Calculated properties

gaseous Y(iPr-fmd)2, name: bis(N,N'-diisopropylformamidinato)yttrium by G0W0@ωB97X-D3(BJ)//ωB97X-D3(BJ) (remark: not checked against measurements) → binding energy of occupied level 19, counted from the highest, with levels of like energy grouped 18.4 eV, binding energy of occupied level 20, counted from the highest, with levels of like energy grouped 18.7 eV, binding energy of occupied level 21, counted from the highest, with levels of like energy grouped 20.0 eV, binding energy of occupied level 22, counted from the highest, with levels of like energy grouped 22.3 eV, binding energy of occupied level 23, counted from the highest, with levels of like energy grouped 22.9 eV, binding energy of occupied level 24, counted from the highest, with levels of like energy grouped 23.6 eV
gaseous Ir(MeCp)(chd), name: (1,3-cyclohexadiene)(methylcyclopentadienyl)iridium by G0W0@ωB97X-D3(BJ)//ωB97X-D3(BJ) (remark: not checked against measurements) → binding energy of occupied level 19, counted from the highest, with levels of like energy grouped 18.1 eV, binding energy of occupied level 20, counted from the highest, with levels of like energy grouped 19.4 eV, binding energy of occupied level 21, counted from the highest, with levels of like energy grouped 21.5 eV, binding energy of occupied level 22, counted from the highest, with levels of like energy grouped 22.6 eV, binding energy of occupied level 23, counted from the highest, with levels of like energy grouped 23.7 eV, binding energy of occupied level 24, counted from the highest, with levels of like energy grouped 25.8 eV
gaseous Ni(EtCp)F, name: (ethylcyclopentadienyl)fluoronickel by G0W0@ωB97X-D3(BJ)//ωB97X-D3(BJ) (remark: not checked against measurements) → binding energy of occupied level 19, counted from the highest, with levels of like energy grouped 13.6 eV, binding energy of occupied level 20, counted from the highest, with levels of like energy grouped 13.6 eV, binding energy of occupied level 21, counted from the highest, with levels of like energy grouped 13.7 eV, binding energy of occupied level 22, counted from the highest, with levels of like energy grouped 13.7 eV, binding energy of occupied level 23, counted from the highest, with levels of like energy grouped 13.7 eV, binding energy of occupied level 24, counted from the highest, with levels of like energy grouped 13.8 eV
gaseous Ni(CO)3(py), name: tricarbonyl(pyridine)nickel by G0W0@ωB97X-D3(BJ)//ωB97X-D3(BJ) (remark: not checked against measurements) → binding energy of occupied level 19, counted from the highest, with levels of like energy grouped 21.2 eV, binding energy of occupied level 20, counted from the highest, with levels of like energy grouped 24.8 eV, binding energy of occupied level 21, counted from the highest, with levels of like energy grouped 25.9 eV, binding energy of occupied level 22, counted from the highest, with levels of like energy grouped 29.8 eV, binding energy of occupied level 23, counted from the highest, with levels of like energy grouped 34.2 eV
gaseous Nb(NtBu)(NEt2)2, name: (tert-butylimido)bis(diethylamido)niobium by G0W0@ωB97X-D3(BJ)//ωB97X-D3(BJ) (remark: not checked against measurements) → binding energy of occupied level 19, counted from the highest, with levels of like energy grouped 14.8 eV, binding energy of occupied level 20, counted from the highest, with levels of like energy grouped 15.5 eV, binding energy of occupied level 21, counted from the highest, with levels of like energy grouped 15.9 eV, binding energy of occupied level 22, counted from the highest, with levels of like energy grouped 16.4 eV, binding energy of occupied level 23, counted from the highest, with levels of like energy grouped 17.0 eV, binding energy of occupied level 24, counted from the highest, with levels of like energy grouped 18.8 eV
gaseous WO2(OtBu)2, name: bis(tert-butoxo)dioxotungsten by G0W0@ωB97X-D3(BJ)//ωB97X-D3(BJ) (remark: not checked against measurements) → binding energy of occupied level 19, counted from the highest, with levels of like energy grouped 16.0 eV, binding energy of occupied level 20, counted from the highest, with levels of like energy grouped 16.6 eV, binding energy of occupied level 21, counted from the highest, with levels of like energy grouped 19.0 eV, binding energy of occupied level 22, counted from the highest, with levels of like energy grouped 22.9 eV, binding energy of occupied level 23, counted from the highest, with levels of like energy grouped 25.3 eV, binding energy of occupied level 24, counted from the highest, with levels of like energy grouped 27.6 eV
gaseous SiF2(NMe2), name: (dimethylamido)difluorosilicon by G0W0@ωB97X-D3(BJ)//ωB97X-D3(BJ) (remark: not checked against measurements) → binding energy of occupied level 19, counted from the highest, with levels of like energy grouped 28.5 eV, binding energy of occupied level 20, counted from the highest, with levels of like energy grouped 37.1 eV